First-principles data

Formula; Case; Method; Remark; Result
Si dangling bond (backed by three N) with added O near the interface of SiO2 on Si3N4; depth in a-Si3N4 = 2.0 Å, relative to interface 1; DFT-r2SCAN; "one site in one model; shallow levels aren't counted; a lower structure may be missing; the defect moves or rebonds away from this site"; "stable charge with the Fermi level at the VBM of amorphous Si3N4 0.00 e; stable charge with the Fermi level at the CBM of amorphous Si3N4 -1 e"
deposition of solid Ir from IrH(PF3)4 vapor and 1/2 equiv of CH3OH gas with release of 4 PF3, 1/2 CH4 and 1/2 H2O as gases; -; ωB97M-V with measured sublimation enthalpies; this method missed its lab check; reaction enthalpy at 298 K 1.77 eV